Calculated properties

Crystal & Symmetry & System & Method & Atomic volume [A^3/atom] \\
\hline
Fe3Co2Mn & P4/mmm & -3% biaxial strain in the (001) plane & PET-OMat-S (machine-learned potential) & 11.1 \\